Simulation summary

Compound  Space group  Method  Heat of formation [eV atom⁻¹]
La2NiTcO6  P6_3/mmc, No. 194  r2SCAN+rVV10  -2.3
KBe2H5  C2, No. 5  HSE06  -0.2